DFT results

Task: estimate the r2SCAN meta-GGA result for a periodically ordered alloy containing 1 Cd_Al per 8 Al lattice sites in AlN (P6$_3$mc, no. 186) (B4 parent lattice, cell formula Al$_7$CdN$_8$, cell symmetry P3m1, total charge 0, shear plane (10$\bar{1}$0), shear direction [$\bar{1}$2$\bar{1}$0], all other stresses zero).
Answer: magnetic moment (per 16-atom cell, at 17.5% shear strain) 1 μB, magnetic moment (per 16-atom cell, at 21% shear strain) 1 μB, magnetic moment (per 16-atom cell, at 24.5% shear strain) 0.99 μB, magnetic moment (per 16-atom cell, at 26.2% shear strain) 0.99 μB and magnetic moment (per 16-atom cell, at 28% shear strain) 0.95 μB